Simulation summary

Within r2SCAN ΔSCF, an Y substitutional on Hf complexed with an Al substitutional on Hf in monoclinic HfO$_{2}$ (charge -2, atom: Y with 7 O at 2.16 to 2.42 Å, part of the defect) (remark: such values missed their lab check, which had only other elements) is found to have an Y 3d XPS chemical shift vs. Y on the Hf site (q = -1) of 0.06 eV, an initial-state Y 3d binding-energy shift with respect to the Y_Hf defect with charge -1 of 0.07 eV and a final-state component of the Y 3d CLS (vs. Y_Hf with q = -1) of -0.01 eV.